Computed values

Compound & Symmetry & System & Functional & Remark & Result \\
\hline
wurtzite AlN & - & H interstitial complexed with Hf replacing Al, charge -1, spin 1/2, about C1 symmetry, nucleus: Al with 4 N at 1.87 to 1.90 Å, 5.38 Å from the atom with the most spin & PBEsol on HSE06 geometries & - & e²qQ/h of ²⁷Al 2.32 MHz; net unpaired spin inside the atomic Voronoi polyhedron 0.010 electrons \\
alpha-Al2O3 & R-3c & Sc on Al's site, charge +1, spin 1/2, about C1 symmetry, nucleus: Al with 6 O at 1.84 to 1.97 Å, 1.92 Å from the atom with the most spin & r²SCAN on HSE06 geometries & the sign means little, as η is near 1 & e²qQ/h of ²⁷Al 2.16 MHz \\